Computed values

r2SCAN on HSE06 geometries predicts that Ca_{Al} in corundum (Al2O3) (charge 0, spin 1/2, about C1 symmetry, nucleus: Ca with 6 O at 2.08 to 2.31 Å, part of the defect, 2.15 Å from the atom with the most spin) (remark: the isotropic part lacks core polarization) has an isotropic ⁴³Ca hyperfine coupling a of -9.06 MHz and an axial ⁴³Ca hyperfine coupling b (A∥ = a + 2b) of -4.18 MHz.